Calculated properties

monoclinic Gd2Be2O5 (space group No. 15) by r²SCAN → net magnetic moment μ 0.00 Bohr magnetons per atom
MoBO3 (space group R-3c) by r2SCAN+U → mass density 5.05 g/cm3, energy relative to the most stable decomposition products -105 meV/atom